Task: estimate the r²SCAN+rVV10 result for wurtzite AlN co-doped with Zn (4.17% of cation sites) and Ta (2.08% of cation sites) (fully relaxed Al45Zn2TaN48 supercell, one special quasi-random structure).
Answer: static k value perpendicular to the c-axis at fixed strain 8.08 and static dielectric tensor component ε_33 at fixed strain 9.68

Q: What does optB88-vdW//rev-vdW-DF2 give for the reaction SiCl2(CH3)2* → SiCl(CH3)2* + Cl* on W(110) (remark: not checked against measurements)?
A: The ΔE_rxn (species adsorbed separately) is -1.74 eV.

Task: estimate the ωB97X-D3(BJ) result for the reactant complex of the gas-phase ligand exchange Co(CH2CHCH2)(CO)3 + AlH3 → CoH(CO)3 + AlH2(CH2CHCH2) (singlet).
Answer: separation of the aluminum and carbon atoms between which the reaction forms a bond 2.98 Å and Mayer bond order of the Al–C bond formed in the reaction 0.06

Q: What does ωB97M(2)//PBE0-D3(BJ) give for the gas-phase reaction Mo(NtBu)2(OEt)2 → Mo(NtBu)2(OEt) + OEt (remark: not checked against measurements)?
A: The bond dissociation enthalpy at 298 K is 388.2 kJ mol⁻¹.

Task: estimate the HISS result for the F_O defect in amorphous InGaZnO4 with a low mass density of 4.75 g cm⁻³ (oxygen site, original nearest neighbors: Ga 1.83 Å, In 2.10 Å, In 2.21 Å) (remark: a learned potential made the glass; not checked against measurements; one site in one model; includes a lasting rearrangement of the glass).
Answer: (+/-) transition level below the conduction band -0.09 eV

Task: estimate the r²SCAN+rVV10//rev-vdW-DF2 result for the reaction Rh(CH2CHCHCH2)Cp(g) + 19 O3(g) → Rh(s) + 9 CO2(g) + 9/2 H2(g) + 19 O2(g) + H2O(g) (remark: this method missed its lab check, putting depositions too far uphill).
Answer: reaction energy without zero-point or thermal corrections -72.69 eV, reaction free energy ΔG(T = 200 °C, p_i = 1 bar for each gas) -81.89 eV, reaction free energy ΔG(T = 300 °C, p_i = 1 bar for each gas) -83.73 eV and reaction free energy ΔG(T = 400 °C, p_i = 1 bar for each gas) -85.54 eV

Task: estimate the LAK on r²SCAN geometries result for an O atom (bonded to 4 In; to 3 In without the defect; 3.02 Å from the defect) at an O vacancy (charge 0; the missing O was bonded to 2 In and 1 Ga; nearest metals In at 1.6 Å, In at 1.8 Å, In at 2.7 Å, Ga at 2.8 Å and Ga at 3.4 Å) in amorphous In-Ga-Zn oxide (In:Ga:Zn = 2:1:1) (remark: such values missed their lab check; a learned potential made the glass; the sign means little, as η is near 1).
Answer: ¹⁷O quadrupolar coupling constant C_Q -1.64 MHz

Task: estimate the DFT-r2SCAN result for an O atom (bonded to 3 In and 1 Zn; 3.87 Å from the defect) at interstitial H (charge -1; as H on metal; nearest metals In at 1.9 Å, In at 2.0 Å, Ga at 2.8 Å, Ga at 3.0 Å and In at 3.5 Å) in amorphous In-Ga-Zn oxide (In:Ga:Zn = 3:2:1) (remark: such values missed their lab check; a learned potential made the glass; the structure isn't a minimum in HSE06; usually not the lowest form at this charge).
Answer: ¹⁷O quadrupolar coupling constant C_Q 4.12 MHz and asymmetry parameter η of the electric field gradient tensor 0.32

Task: estimate the DFT-r2SCAN result for crystalline germanium (Fd-3m) with 8.1×10²⁰ cm⁻³ of carbon impurities occupying 1.85% of the lattice sites (periodic neutral impurities, r2SCAN lattice of the undoped host) (remark: not checked against measurements).
Answer: calculated band gap change due to dopant-induced lattice strain alone 0.066 eV

Task: estimate the rev-vdW-DF2 with spin-orbit coupling result for antiparallel bilayer ZrSe2 with AbC AcB stacking (biaxial strain of +2%, stacking sequence read from the bottom up, capital letters denote anions) (remark: not checked against measurements).
Answer: change in average atomic-site electrostatic potential from the bottom layer to the top layer 58.8 mV

Q: What does RPBE//rev-vdW-DF2 give for Ta(HBr)(NH)Br3* on the N-terminated ε-TaN(10-11) surface (remark: the same calculation in rev-vdW-DF2 missed its lab check)?
A: The formation energy (reference phases: Ta(s), HBr(g), NH3(g), H2(g)) is -4.81 eV.

Q: What does ωB97M-V//ωB97X-D3(BJ) give for gaseous Co(C2H4) (name: (ethylene)cobalt) (remark: a ground state's spin is unsure; spin-contaminated)?
A: The Co 4s weight in the excess-electron MO of the relaxed anion is 68 %, the C 2p weight in the excess-electron MO of the relaxed anion is 5 %, the fraction of the excess-electron orbital not spanned by the occupied free-atom shells at the anion equilibrium geometry is 23 % and the excess-electron orbital RMS radius (optimised anion) is 2.6 Å.